Computed values

Compound  System  Method  Remark  Work function φ [eV]
ordered FeS0.5Se0.5  two-dimensional crystal  r²SCAN  doubtful: the k-mesh, or the interpolation on it, may be too coarse  4.59
AuInSe2  sheet  PBE  doubtful  4.56
niobium selenide (NbSe2)  two-dimensional crystal, -1.2% biaxial strain in its plane  r²SCAN  -  5.68
ordered NbS0.5Se1.5  two-dimensional crystal  r²SCAN  -  5.74
HfTiMoS6  sheet, on the lattice of HfSnMoS6  HSE06  doubtful: this k-mesh is coarse for a metal  6.53
titanium sulfide (TiS2)  two-dimensional crystal  WC  -  5.70
niobium molybdenum telluride (NbMoTe4)  two-dimensional crystal, +1% biaxial strain in its plane  PBE  -  4.84
nickel oxide (NiO)  two-dimensional crystal, on the lattice of CuO  WC  -  5.00
ordered ReS1.5Se0.5  two-dimensional crystal  HSEsol  doubtful: this k-mesh is coarse for a metal  5.08
zirconium telluride (ZrTe2)  two-dimensional crystal, +0.5% uniaxial strain along a shortest lattice vector  PBEsol  -  4.95
ordered Hf0.5Ti0.5SeTe  two-dimensional crystal  PBE  doubtful  4.83
TiSSe  two-dimensional crystal, +1.2% biaxial strain in its plane  PBE  doubtful  5.43